{"compound": "OH-terminated m-HfO2(001) (7.6 bridging OH nm⁻²)", "system": "surface Hf atom (bonded to 6 O, and to F of the adsorbate; 1.1 Å below the adsorbate-free surface's top heavy atom) beside intact adsorbed HF, 0.95 nm⁻² coverage", "method": "HSE06 ΔSCF on r2SCAN+rVV10 geometries", "remark": "its lab check passed, but had no case like this; its calibration, in a metal, may not carry over; at best metastable, as a reacted form is lower; less sure for a transition metal in a compound", "BE(Hf 4f7/2) relative to E_vac of the surface prior to adsorption (single-line experimental calibration) [eV]": 21.63}